RhPt2Ni5 [I4/mmm, no. 139] was studied in GGA-PBEsol, where its density of states within about 0.4 eV of the Fermi level equals 1.571 states/eV per atom, its spin polarisation near the Fermi level equals -33.79 %, its highest zone-centre vibration of the computed cell equals 286.9 cm⁻¹ and its largest spin moment on one atom equals 0.797 μB. Within rev-vdW-DF2, a neutral vacant zinc site in Y8IrZn2 [P-1, no. 2] (33-atom supercell) is found to have a density of states within about 0.4 eV of the Fermi level of 0.965 states/eV per atom. Fluorine at the nitrogen position in δ′-niobium(III) nitride [P63/mmc, no. 194] (substitution level 1/18) was studied in HSE06 hybrid DFT, where its density of states within about 0.4 eV of the Fermi level equals 0.141 states/eV per atom. Within r2SCAN+SOC, molybdenum at the tin position in cubic niobium-three-tin (substitution level 1/8) is found to have a density of states within about 0.4 eV of the Fermi level of 0.968 states/eV per atom. Within r2SCAN meta-GGA, Ru3Pd4 [C2/m, no. 12] is found to have a density of states within about 0.4 eV of the Fermi level of 1.177 states/eV per atom. Within HSE06 hybrid DFT, hafnium at the vanadium position (site 1 of 2) in VTaNbC3 [P3m1, no. 156] (16.7% Hf-doped) is found to have a density of states within about 0.4 eV of the Fermi level of 0.316 states/eV per atom. Hf substituting for Y in YSc2 [P-3m1] (1 in 9) was studied in WC, where its density of states within about 0.4 eV of the Fermi level equals 1.751 states/eV per atom. Ta2NbAl9 [I4/mmm, no. 139] was studied in HSE06 hybrid DFT, where its density of states within about 0.4 eV of the Fermi level equals 0.123 states/eV per atom. Within HSE06 hybrid DFT, germanium at the gallium position in ordered SrGa0.5Al3.5 [P-4m2, no. 115] (substitution level 1/4) is found to have a density of states within about 0.4 eV of the Fermi level of 0.215 states/eV per atom. Neutral carbon in an interstitial position in La3InO3 [C2/m, no. 12] (28-atom supercell) was studied in GGA-PBEsol (remark: doubtful: it relaxed to a cell whose proportions differ from the given one's by over 8%), where its density of states within about 0.4 eV of the Fermi level equals 0.301 states/eV per atom. Within HSEsol, NbPt6In [P4/mmm, no. 123] is found to have a density of states within about 0.4 eV of the Fermi level of 0.202 states/eV per atom. Within GGA-PBEsol, Zn substituting for Cu (4-fold site) in Cu3InO6 [Cmmm] (1 in 9) is found to have a density of states within about 0.4 eV of the Fermi level of 0.607 states/eV per atom, a spin polarisation near the Fermi level of 0.00 %, a net spin moment of the cell of 1.251 μB and a largest spin moment on one atom of 0.174 μB. In substituting for Sn in SnGe4 [I41/a] (1 in 6) was studied in HSE06 hybrid DFT, where its density of states within about 0.4 eV of the Fermi level equals 0.141 states/eV per atom. A neutral bismuth interstitial in Pd8In2Bi [P4/mmm, no. 123] (33-atom supercell) was studied in HSEsol, where its density of states within about 0.4 eV of the Fermi level equals 0.271 states/eV per atom. Hf4C3S [R-3m, no. 166] was studied in BLYP, where its density of states within about 0.4 eV of the Fermi level equals 0.317 states/eV per atom. Within r2SCAN meta-GGA, cadmium at the titanium position in MgTi2O4 [I41/amd, no. 141] (substitution level 1/8) is found to have a density of states within about 0.4 eV of the Fermi level of 0.264 states/eV per atom, a spin polarisation near the Fermi level of 78.08 %, a net spin moment of the cell of 5.999 μB and a largest spin moment on one atom of 0.827 μB. Molybdenum at the hafnium position in ordered Hf0.5Zr1.5N [Cmmm, no. 65] (substitution level 1/4) was studied in r2SCAN+SOC, where its density of states within about 0.4 eV of the Fermi level equals 0.430 states/eV per atom. Within HSEsol, WAl5 [P6322, no. 182] is found to have a density of states within about 0.4 eV of the Fermi level of 0.136 states/eV per atom. Within DFT-LDA, CrFe4Rh [F-43m, no. 216] (remark: doubtful) is found to have a density of states within about 0.4 eV of the Fermi level of 1.113 states/eV per atom, a spin polarisation near the Fermi level of 12.18 % and a largest spin moment on one atom of 1.687 μB. A neutral palladium interstitial in Pd2Te3 [R-3m, no. 166] (35-atom supercell) was studied in mBEEF, where its density of states within about 0.4 eV of the Fermi level equals 0.525 states/eV per atom. Within r2SCAN meta-GGA, a neutral vacant magnesium site in MgGa5 [C2/m, no. 12] (36-atom supercell) is found to have a density of states within about 0.4 eV of the Fermi level of 0.345 states/eV per atom. A neutral vacant ruthenium site (next to 4 Al, 3 Ta and 1 Ti) in Ti2TaRu6Al3 [P-3m1, no. 164] (36-atom supercell) was studied in r2SCAN+D3(BJ), where its density of states within about 0.4 eV of the Fermi level equals 0.600 states/eV per atom. Within HSE06 hybrid DFT, rhenium at the copper position in L21 TiCu2Al (25% Re-doped) is found to have a density of states within about 0.4 eV of the Fermi level of 0.389 states/eV per atom. Within HSE06 hybrid DFT, Ca3Au9Sn2 [C2/m, no. 12] is found to have a density of states within about 0.4 eV of the Fermi level of 0.319 states/eV per atom. Within HSE06 hybrid DFT, Zr2Zn3 [P4/mbm, no. 127] is found to have a density of states within about 0.4 eV of the Fermi level of 0.301 states/eV per atom. Within HISS, beryllium at the germanium position in Mn3Ge [P63/mmc, no. 194] (25% Be-doped) is found to have a density of states within about 0.4 eV of the Fermi level of 0.361 states/eV per atom, a spin polarisation near the Fermi level of -38.84 %, a net spin moment of the cell of 52.21 μB and a largest spin moment on one atom of 4.453 μB. Pd4NiPt4 [I4/mmm, no. 139] was studied in HSE06 hybrid DFT, where its density of states within about 0.4 eV of the Fermi level equals 0.530 states/eV per atom, its spin polarisation near the Fermi level equals -43.53 % and its largest spin moment on one atom equals 1.433 μB. MgHfNiCu [F-43m, no. 216] was studied in GGA-PBEsol, where its density of states within about 0.4 eV of the Fermi level equals 0.655 states/eV per atom. Sc4SnS3 [Cmmm, no. 65] was studied in HSE06 hybrid DFT, where its density of states within about 0.4 eV of the Fermi level equals 0.349 states/eV per atom. Fe3NiN [Pm-3m] was studied in r2SCAN meta-GGA, where its density of states within about 0.4 eV of the Fermi level equals 0.731 states/eV per atom, its spin polarisation near the Fermi level equals -76.34 % and its largest spin moment on one atom equals 2.672 μB. Within TASK, Rh2NiAl4 [R-3m] is found to have a density of states within about 0.4 eV of the Fermi level of 0.279 states/eV per atom. FeMo3B4 [Pm, no. 6] was studied in HSE06 hybrid DFT, where its density of states within about 0.4 eV of the Fermi level equals 0.300 states/eV per atom, its spin polarisation near the Fermi level equals -8.15 % and its largest spin moment on one atom equals 3.054 μB.